Simulation summary

r2SCAN+rVV10 run on K2BaPbBi2 in Pmc21 finished: volume per atom = 39.9 Å³ per atom